PET-OMAD-S (machine-learned potential) run on ordered NbWS2.5Se1.5 [P3m1, No. 156], Se-site I (site 2 of 3), 1 in 9 (remark: doubtful: it includes the strain energy of another functional's geometry) finished: substitution energy E_sub = 0.33 eV